First-principles data

WC run on KLuS2 (R-3m) finished: formation energy from the elements = -2.01 eV/atom